When the (010) facet of Cd3Hg2S2Te3 [Cm, No. 8] (film 8.8 angstroms in thickness) is calculated with MS1 (remark: doubtful: it includes the strain energy of another functional's geometry), the surface formation energy is 0.17 J m-2. When the (11-20) facet of CsO3Br [R3m, No. 160] (film 6.4 angstroms in thickness) is calculated with PBEsol+D3, the ionisation energy is 6.06 eV. We ran HISS on KLiO [Cmce, No. 64] and found that its computed lowest direct band-gap energy E_dir is 4.824 eV. When stannite-type Cu2ZnGeTe4 is calculated with HSE06 (remark: doubtful), the computed largest spacing between adjacent energy levels near the Fermi level is 0.458 eV and the computed energy separation between the highest filled and lowest empty states is 0.458 eV. We ran HSE06 on a neutral vacancy on the K sublattice (site 2 of 2) in K4RuN6O12 [R-3, No. 148] (46-atom cell, chemical potentials of the pure elements) (remark: doubtful: it includes the strain energy of another functional's geometry) and found that its defect formation energy is 4.61 eV. We ran HSE06 on substitutional I on the Se site in MgHg3Se4 [P-43m, No. 215] (1 out of 16) and found that its computed largest spacing between adjacent energy levels near the Fermi level is 0.696 eV and its computed energy separation between the highest filled and lowest empty states is 0.000 eV. We ran PBEsol on UAgCu4 [F-43m, No. 216] (remark: not the ground state) and found that its lattice parameter a is 7.034 Å. Measurements on it find a = 7.115 Å (AuBe5 type). We ran r2SCAN+SOC on AgAu7CuSn2 [Cm, No. 8] (remark: doubtful: it includes the strain energy of another functional's geometry) and found that its formation energy per atom is -0.02 eV atom⁻¹.